| Compound | Symmetry | System | Theory | Calculated HOMO-LUMO gap [eV] |
|---|---|---|---|---|
| ordered W$_{0.5}$Mo$_{0.5}$Se$_{0.5}$Te$_{1.5}$ | P$\bar{6}$m2 | niobium replacing tungsten (next to 6 Te), 1 out of 6 | vdW-DF-cx | 0.000 |